Calculated properties

Calculations on Ni6 Rh3 Sb7 Te5 (0001) in P31m (slab: large) with BEEF-vdW, on RPBE's structures yield an adsorption energy ΔE_ads of CH₃ calculated with the BEEF-vdW functional of 0.83 eV.